Ni(acac)2 adsorbed on Al/Ni-terminated NiAl(110), acac: acetylacetonate
functional: rev-vdW-DF2
shortest bond from adsorbate Ni to surface Ni: 2.56 angstrom
nearest surface Al distance from adsorbate Ni: 2.71 angstrom
nearest surface Al distance from adsorbate O: 1.89 angstrom
maximum C-C bond length within the adsorbate: 1.51 angstrom
longest intra-adsorbate Ni-O bond length: 2.04 angstrom
longest intra-adsorbate C-O bond length: 1.33 angstrom

NiO(CH2CHCH2)_ads on nickel (111)
functional: rev-vdW-DF2
shortest bond from adsorbate Ni to surface Ni: 2.36 angstrom
nearest surface Ni distance from adsorbate C: 2.09 angstrom
nearest surface Ni distance from adsorbate H: 1.81 angstrom
nearest surface Ni distance from adsorbate O: 1.89 angstrom
intramolecular C–H bond length of the adsorbed species: 1.14 angstrom
longest intra-adsorbate Ni-C bond length: 2.08 angstrom